First-principles data

Bi2Te (P-3m1, no. 164) by HSE06 hybrid DFT -> volume 35.5 Å3/atom
Lu3CuGeSe7 (P63, no. 173) by r²SCAN+rVV10 -> volume 22.3 Å3/atom